orthorhombic Rb2BaOTe (P2_12_12_1) was studied in HSE06+D3, where its ΔEf equals -1.70 eV/atom. rhombohedral PdSnTe3 (R-3m) was studied in r2SCAN+rVV10, where its ΔEf equals -0.31 eV/atom. rhombohedral LiBiF6 (R-3) was studied in HSE06+D3, where its ΔEf equals -2.18 eV/atom. Within rev-vdW-DF2, Ba2CuGa (P63/mmc) is found to have a ΔEf of -0.26 eV/atom. LaVO3 (Pnma) was studied in DFT-HSE06, where its ΔEf equals -3.25 eV/atom. Within r2SCAN+rVV10, tetragonal Cs2Pt3Ge4 (I4/mmm) is found to have a ΔEf of -0.34 eV/atom. MgFeRu3Os2Al2Si7 (P-1) was studied in r2SCAN+rVV10, where its ΔEf equals -0.54 eV/atom. monoclinic La2Ac3Ni2Pd2In (P2/m) was studied in DFT-r2SCAN, where its ΔEf equals -0.51 eV/atom. Al7Cr3Te14 (P3) was studied in r2SCAN+rVV10, where its ΔEf equals -0.48 eV/atom. triclinic Zn8Ga4NbSb3N16 (P1) was studied in HSEsol, where its ΔEf equals -0.27 eV/atom. Within DFT-r2SCAN, triclinic Ag2Te3O8 (P-1) is found to have a ΔEf of -0.78 eV/atom. rhombohedral Zr3N2 (R-3c) was studied in DFT-r2SCAN, where its ΔEf equals -1.58 eV/atom.